First-principles data

compound & space group & case & theory & remark & close anti-site pair energy [eV] \\
\hline
chalcopyrite In$_{0.5}$Ga$_{0.5}$Sb & - & paired Ga-on-In and In-on-Ga antisites, charge: 0 & r2SCAN+rVV10 & - & 0.11 \\
Al2 As3 Ga1 & Cc & paired Al-on-Ga and Ga-on-Al antisites, charge: 0 & r2SCAN meta-GGA & - & -0.01 \\
Sn2P2S6 & Pc & P and S on each other's sites, charge: 0 & r2SCAN meta-GGA & - & 3.42 \\
Cl1 In1 O3 Te1 & P2$_{1}$/c & paired In-on-Te and Te-on-In antisites, charge: 0 & r2SCAN+rVV10 & - & 2.36 \\
LuAG (Lu$_{3}$Al$_{5}$O$_{12}$) & - & paired Al-on-Lu and Lu-on-Al antisites, charge: 0 & r2SCAN meta-GGA & - & 3.41 \\
Sc7 Si2 Te2 & Imm2 & paired Si-on-Te and Te-on-Si antisites, charge: 0 & r2SCAN meta-GGA & - & 0.65 \\
low-pressure Mg$_{3}$BN$_{3}$ & - & paired B-on-Mg and Mg-on-B antisites, charge: 0 & r2SCAN meta-GGA & ends as another defect, in which an exchanged atom lies far from the site that it was given & 2.60 \\
Mg3ZnO4 & Cm & Mg and Zn on each other's sites, charge: 0 & r2SCAN meta-GGA & - & 0.00 \\
Ba2 Cu1 Ni1 P2 & P$\bar{6}$m2 & paired Cu-on-Ni and Ni-on-Cu antisites, charge: 0 & r2SCAN meta-GGA & - & -0.08 \\
V5W3O20 & P1 & V and W on each other's sites, charge: 0 & r2SCAN+U & - & -0.08 \\
L12 Pd3Sn & Pm-3m & Pd and Sn on each other's sites, charge: 0 & r2SCAN meta-GGA & - & 1.60 \\
CuWO4 & P-1 & Cu and W on each other's sites, charge: 0 & r2SCAN meta-GGA & - & 3.89 \\
WC-type TaN & - & paired N-on-Ta and Ta-on-N antisites, charge: 0 & r2SCAN meta-GGA & - & 19.40 \\
Co1 Er1 Si2 & Cmcm & paired Co-on-Si and Si-on-Co antisites, charge: 0 & r2SCAN meta-GGA & - & 0.67 \\
As2 Ba2 O1 Zn2 & P6$_{3}$/mmc & paired As-on-Zn and Zn-on-As antisites, charge: 0 & r2SCAN meta-GGA & - & 3.18 \\
In2TiO5 & Pnma & In and Ti on each other's sites, charge: 0 & r2SCAN meta-GGA & - & 1.86 \\